Computed values

| Crystal | Symmetry | Theory | Result |
|---|---|---|---|
| YRh₃C | Pm-3m, No. 221 | r²SCAN | interband imaginary permittivity ε″ at 0.5 eV 19; interband imaginary permittivity ε″ at 0.75 eV 22; interband imaginary permittivity ε″ at 1 eV 27; interband imaginary permittivity ε″ at 1.25 eV 30; interband imaginary permittivity ε″ at 1.5 eV 24; interband imaginary permittivity ε″ at 2 eV 24 |
| In₄I₄Br | C2/m, No. 12 | r2SCAN+rVV10 | In–I nearest-neighbor distance 3.17 Å; In–Br nearest-neighbor distance 3.20 Å |